First-principles data

Compound; Symmetry; Case; Theory; Remark; Result
monoclinic hafnia; P2_1/c; Y_Hf-W_Hf, charge 0, spin 1/2, about C1 symmetry, nucleus: O with 1 W at 1.96 Å, 1 Hf at 2.04 Å and 1 Y at 2.19 Å, 1.96 Å from the atom with the most spin; DD-PBE0 on HSE06 geometries; -; "¹⁷O Fermi contact term 1.73 MHz; axial component of the ¹⁷O hyperfine tensor, (A∥ − A_iso)/2 -4.25 MHz; e²qQ/h for ¹⁷O -3.04 MHz; site spin magnetisation (Voronoi-cell integration) 0.028 electrons"
Ru(chd)(CO)3 adsorbed on Ru(10-15) precovered with 11.8 H per nm²; -; 1.69 nm² cell, chd: 1,3-cyclohexadiene; rev-vdW-DF2; "this method missed its lab check on clean surfaces; an adsorbed state may be short-lived"; adsorption energy E_ads (negative = bound) -2.41 eV
Ca impurity in the bcc-Mo Σ3(110) twist GB; -; solute concentration at the boundary of 1 atom/0.84 nm²; DFT (r2SCAN); not checked against measurements; E_seg^FS (substitutional site in bulk Mo → as-cleaved surface site, negative = bound) -3.33 eV
Pt_6 on W(110)-(2×1)-O (0.5 ML, threefold hollow sites); -; unreacted adsorbed state; DFT-PBEsol; "the same calculation in r2SCAN+rVV10 missed its lab check; a larger cell may hold a lower, longer shape; rests on an intact structure that is metastable against reacting with the surface; the flat form isn't level"; energy of the heaped or upright form relative to the flat-lying form -0.04 eV
bare (101) surface of anatase TiO2; -; Ti atom (bonded to 4 Cl, and to 2 O of the surface) of intact adsorbed TiCl4, surface concentration Γ = 0.86 nm⁻²; PBEsol ΔSCF on r²SCAN+rVV10 geometries; "not checked against measurements; less sure for a transition metal in a compound"; Ti 2p3/2 chemical shift referenced to the titanium atom bonded to 4 Cl in the free TiCl4 molecule -1.61 eV
CH2NH2 on the Al/Cu-terminated (101) facet of the θ phase of CuAl2; -; -; RPBE//rev-vdW-DF2; the same calculation in rev-vdW-DF2 missed its lab check; E_form (ref. CH4(g), NH3(g), H2(g)) 1.30 eV
reaction 5 Ti(CH3)2Cp2(g) + 12 SiHCl3(g) → Ti5Si3(s) + 9 SiCl4(g) + 10 CpH(g) + 5 C2H4(g) + 6 H2(g); -; -; CCSD(T) with measured sublimation enthalpies and rev-vdW-DF2's formation energy of the solid; -; change in enthalpy on reaction, ΔH, at 298 K 7.98 eV
hydroxylated α-Al2O3(0001), with 15.3 bridging OH per nm²; -; "band of the bend of OH bonded to two Al (the 2nd highest in wavenumber of 7 such; 2 modes per cell) at the reacting site before the step O-H* + (O)2MoF4* → (O)3MoF3* + HF (earlier: MoF6 binds at O-H and loses F as HF, then the grafted group loses F as HF to another O-H), 1.4 nm² cell"; r²SCAN+rVV10; such values missed their lab check in r2SCAN+rVV10; "lowest harmonic frequency in the band 949 1/cm; upper end of the band's harmonic frequency range 957 1/cm"